DFT results

compound & space group & system & theory & remark & result \\
\hline
TaSi2 & P6222 & free-standing 1.09 nm thick (0001) film, 5 atomic layers & PBEsol on rescaled r2SCAN geometries & not checked against measurements & E − E$_{bulk}$ per atom at 0 K 0.430 eV atom⁻¹; energy relative to bulk, normalised to the nominal surface area (T = 0 K) 2.62 J m⁻² \\
amorphous ternary oxide containing indium and zinc in a mole ratio of 5 to 1 & - & O atom (neighbours In at 2.06 Å (which has 6 O), In at 2.07 Å (6 O), In at 2.20 Å (6 O)), sample 3, generated by quenching, no defect introduced & DFT-r2SCAN & not checked against measurements; a learned potential made the glass & O 1s XPS binding energy shift (initial-state approximation) referenced to the mean of all O sites in the defect-free film -0.52 eV \\
2×2 adatom structure of clean Si(111) & - & reaction SiH2Br2(g) → SiH2Br* + Br* (dissociative adsorption; SiH2Br goes to the Si rest atom and Br to the Si adatom) at an adatom and the nearest rest atom (bare Si and bare Si), 1.54 nm² surface cell & RPBE//r2SCAN+rVV10 & r2SCAN+rVV10 missed its lab check on barriers; a lower path may exist & activation energy from the adsorbed state 0.29 eV; saddle-point energy relative to the separated reactants 0.53 eV; reverse activation energy 1.99 eV; overall kinetic barrier (largest cumulative energy climb between any state and a later one) 0.53 eV \\
bare Cu(100) & - & ordered monolayer of the carboxylic acid C7H5F9O2 (R-COOH → RCOO* + ½ H2, R = 1H,1H,2H,2H-perfluorohexyl), 2.63 molecules per nm², 1 per cell & rev-vdW-DF2 & this kind of calculation missed its lab check & d$_{SAM}$ (top uncoated-surface atom to top adsorbate atom, excl. H) 8.2 Å \\
MgZn$_{3}$Se$_{4}$ & P-43m, cubic & Mo$_{\mathrm{Mg}}$ defect, alloy with ordered site occupancies & r2SCAN with HSE06 band edges & less sure for a partly filled d or f shell; the host's gap may be too narrow & transition level ε(2+/+) measured from the VBM 1.19 eV; transition level ε(2+/+) measured down from the CBM 1.45 eV; transition level ε(+/0) measured from the VBM 1.78 eV; transition level ε(+/0) measured down from the CBM 0.86 eV \\
reaction Ir(Cp)* + O* → Ir* + cyclo[CH(O)CHCHCHCH]* on Ir(100) & - & - & optB88-vdW//rev-vdW-DF2 & the same calculation in rev-vdW-DF2 missed its lab check; the saddle is only one stage's, and another may be higher; DFT didn't follow the whole path; the saddle is mainly another motion than the bond's breaking & E$_{TS}$ − E$_{IS}$, with the reactants adsorbed separately as the initial state 1.83 eV \\
Mo & Im-3m, cubic & C-O interstitial pair, 3.81 Å pair in a 108-site cell, first shells of 6 Mo for C and 4 Mo for O, 1 host atom common to both & PBEsol on rescaled r2SCAN geometries & not checked against measurements; the interaction reaches far, so further shells and periodic images may matter & E$_{b}$ (positive if bound) 0.348 eV \\
zinc blende SiGe & - & P$_{\mathrm{Ge}}$-P$_{\mathrm{Si}}$, an ordered alloy, charge +1, spin 1/2, about C3v symmetry, nucleus: Ge with 4 Si at 2.40 Å, 6.19 Å from the atom with the most spin, mean of 3 alike & r2SCAN on HSE06 geometries & - & Voronoi spin population of the atom 0.015 electrons \\